First-principles data

compound & symmetry & case & functional & remark & result \\
\hline
In7AlSb8 & F-43m & - & r2SCAN+rVV10 & - & V/N 33.9 Å³ per atom \\
CsK2Sc9Te12 & P-31m & - & r2SCAN+rVV10 & - & surface energy of the most stable facet and termination 0.37 J/m^2 \\
YZnC6 & P6/mmm & - & r2SCAN+D4 & the magnetic order is undecided & magnetic moment per atom 0.04 μB per atom \\
Ca2AgGaTe4 & P21/m & - & r2SCAN+rVV10 & - & G 17 GPa; modulus of elasticity in tension 44 GPa \\
Li4Mn2TiSnO8 & P2221 & - & r2SCAN+U & - & V/N 10.0 Å³ per atom \\
Cs2K2MgIn2As4 & Pccm & - & r2SCAN+rVV10 & - & B_0 21 GPa \\
ZrNi3Ga2 & P63/mmc & - & r²SCAN & - & V/N 13.6 Å³ per atom \\
CuNiAsO4 & P-1 & - & r2SCAN+U & - & V/N 13.5 Å³ per atom \\
Heusler TiMnCo2 & Fm-3m & - & r²SCAN & - & G 97 GPa; modulus of elasticity in tension 243 GPa \\
Pt3Si & Pm-3m & - & r²SCAN & - & V/N 16.1 Å³ per atom \\
defect stannite cadmium indium telluride & - & - & r2SCAN+rVV10 & - & G 15 GPa; modulus of elasticity in tension 38 GPa \\
Bi2TeS2 & R3m & - & HSE06 & - & calculated minimum direct band gap 1.00 eV \\
LiAuAl2 & Fm-3m & - & r²SCAN & - & B_0 96 GPa \\
TiSi2O6 & Pbcn & - & HSE06 & - & ΔH_f -2.97 eV/atom \\
Li2Sr3Al2ON4 & P21/c & - & an estimate of Ce³⁺'s light (r2SCAN+U ΔSCF and a learned potential's force constants) & - & Ce(III) luminescence Stokes shift (est.) 0.29 eV; predicted full width at half maximum of each of the two Ce³⁺ emission sub-bands at 300 K 223 meV \\
Rb2Pd3S4 & Fmmm & neutral sulfur vacancy & r2SCAN with the RPA's correction & - & RPA-corrected E_f(V_S) 2.33 eV \\
Rh3Bi14 & Fddd & - & r2SCAN+rVV10 & - & magnetic moment per atom 0.00 μB per atom \\
K2LaTh5O11N & P21/m & - & HSE06 & - & magnetic moment per atom 0.00 μB per atom \\
Sc4ZrN5 & Immm & - & r²SCAN & - & V/N 11.5 Å³ per atom \\
LaW2Si2C & P4/mmm & - & r²SCAN & - & ρ 9.72 g/cc; formation energy ΔE_cp relative to the most competing phases -3 meV atom⁻¹; cohesive energy per atom 6.56 eV/atom; Fermi-level density of states 0.38 per eV per atom \\
Co2Sc2O7 & Fd-3m & - & r²SCAN & the magnetic order is undecided & magnetic moment per atom 0.00 μB per atom \\
H6Si2C2O3 & C2 & - & r2SCAN+rVV10 & - & ΔH_f -1.20 eV/atom \\
La6Rh5 & P-31m & - & r²SCAN & - & magnetic moment per atom 0.00 μB per atom \\
SrLaPSe & P4/mmm & - & HSE06 & - & calculated band gap 0.68 eV \\
PtAu2 & P-3m1 & - & r2SCAN+rVV10 & - & V/N 16.4 Å³ per atom \\
aluminium fluoride & R-3 & - & r²SCAN & - & G 25 GPa; modulus of elasticity in tension 61 GPa \\
ZrAu & P4mm & - & r²SCAN & the magnetic order is undecided & largest atomic magnetic moment 0.26 μ_B; magnetization 0.00 T; absolute spin polarisation at the Fermi level 0.00 %; energy of the lowest non-ferromagnetic order relative to the ferromagnetic state -1 meV per magnetic atom \\
Ag2CdGeTeSe3 & Cm & silver-site palladium & the study of a defect (r2SCAN+rVV10, along one configuration coordinate) & - & room-temperature spectral width of the acceptor emission 0.18 eV \\
ZrMn3SnB & P6/mmm & - & r²SCAN & - & ρ 7.29 g/cc; formation energy ΔE_cp relative to the most competing phases 215 meV atom⁻¹; cohesive energy per atom 4.30 eV/atom; Fermi-level density of states 0.49 per eV per atom \\
KLiBaCaH6 & F-43m & - & DD-r2SCANH with spin-orbit coupling & - & calculated band gap 4.95 eV \\
Ag5Hg2In5(SO4)12 & P2 & - & HSE06 & - & calculated E_g (with SOC) 3.14 eV; ρ 4.24 g/cc; formation energy ΔE_cp relative to the most competing phases 7 meV atom⁻¹ \\
Hg10GeTcSe4S8 & P1 & (110) surface & r2SCAN+rVV10 & perhaps lowered by a distortion & surface energy per unit area 0.30 J/m^2 \\